Calculated properties

## rhombohedral titanium chromium carbide TiCrC (space group R3m, rhombohedral), cell parameters taken from TiTaC
GGA-PBEsol results
density of states N(E) averaged over approximately EF ± 0.2 eV: 0.996 states/eV per atom
Fermi velocity averaged over the Fermi surface: 2.120 10⁵ m/s
spin polarisation near the Fermi level: -0.97 %
largest local spin magnetic moment μ_spin: 1.319 μ_B
intraband plasma frequency ωp (isotropic average): 3.347 eV
in-plane Drude plasma frequency: 3.552 eV

## monoclinic Pt-Ni-Cu compound Pt2NiCu3 (space group Cm, monoclinic), under biaxial strain of -3% in the (001) plane, other dimensions fixed
GGA-PBEsol results
remark: doubtful: the average over energy may be far from the value at the Fermi level itself, and can even change the other way
density of states N(E) averaged over approximately EF ± 0.2 eV: 0.682 states/eV per atom

## γ-Ca2SiO4 (space group Pnma), -1.5% biaxial strain in the (001) plane
CHGNet 0.3.0 (machine-learned potential) results
energy difference ΔE with respect to the unstrained lattice: 2.501 meV/atom
avg. in-plane stress (+ = tension): -1.943 GPa

## zinc-blende SnGe
revTPSS results
D(EF): 0.026 states/eV per atom
ΔE relative to C2/m: 6.87 meV/atom

## TaTiSi2 (space group P21/m)
MACE-MPA-0 (machine-learned potential) results
formation energy from the elements: -0.63 eV atom⁻¹

## K4ZnP2 (space group R-3m), +1% biaxial strain in the (0001) plane, other dimensions held
GGA-PBEsol results
mean NN distance: 2.818 angstrom
shortest K–neighbor distance in the first coordination shell: 3.209 angstrom
longest K bond length in the first coordination shell: 3.912 angstrom

## rhombohedral Hg7S4Se3 (space group R3m, rhombohedral)
PET-OMAD-S+D3(BJ) (machine-learned potential) results
C44: 10.48 GPa
Poisson's ratio from the Hill-averaged bulk and shear moduli: 0.404
polycrystalline longitudinal sound velocity: 3.056 km/s
transverse acoustic velocity vT in polycrystalline form: 1.229 km/s
elastic Debye temperature θD: 140.0 K

## B1 lithium bromide
PBE+D3(BJ) results
orientationally averaged electronic relative permittivity εr,∞: 3.522
static refractive index n(0) averaged over directions: 1.877
birefringence n∥ − n⊥ relative to the optic axis: 0.000
lab value: electronic permittivity 3.161, refractive index 1.783 (cubic, single crystal, at 589 nm, 298 K)

## rhombohedral titanium aluminum oxide TiAl3O6 (space group R3, rhombohedral), +1.5% (0001) biaxial strain
GGA-PBEsol results
density of states N(E) averaged over approximately EF ± 0.2 eV: 0.502 states/eV per atom
spin polarisation near the Fermi level: 100 %
largest local spin magnetic moment μ_spin: 0.772 μ_B
energy difference ΔE with respect to the unstrained lattice: 5.993 meV/atom
avg. in-plane stress (+ = tension): 7.119 GPa

## tetragonal Ru-Co-Al compound RuCoAl2 (space group P4/mmm, tetragonal), under uniaxial strain of +2% in the [110] direction
DFT-LDA results
density of states N(E) averaged over approximately EF ± 0.2 eV: 0.582 states/eV per atom
Fermi velocity averaged over the Fermi surface: 4.111 10⁵ m/s

## monoclinic CoFeTe3O8 (space group C2, monoclinic)
PBE+U results
largest local spin magnetic moment μ_spin: 3.740 μ_B

## rhombohedral TaLi2SbO6 (space group R3, rhombohedral), +1.5% [0001]/[11-20] shear strain
GGA-PBEsol results
mean NN distance: 1.966 angstrom
shortest Li–neighbor distance in the first coordination shell: 1.977 angstrom
longest Li bond length in the first coordination shell: 2.015 angstrom